According to ωB97X-D3(BJ), gaseous Fe(cod) (name: (1,5-cyclooctadiene)iron) has a Fe partial atomic charge (Hirshfeld) of 0.24 e, a Hirshfeld charge on the 1,5-cyclooctadiene ligand of -0.24 e, a spin population (Hirshfeld) of the iron atom of 2.55 and a Hirshfeld spin population on the 1,5-cyclooctadiene ligand of -0.55.